Simulation summary

crystal; system; functional; remark; core-level Sr 3d5/2 binding-energy shift (relative to Sr bonded to 10 C in gaseous SrCp2) [eV]
gaseous bis(pentamethylcyclopentadienyl)strontium (Sr(C5Me5)2); Sr atom (bonded to 10 C), gas phase, single molecule; HSE06 ΔSCF on r2SCAN+rVV10 geometries; its lab check passed, but lacked some of these elements; -0.90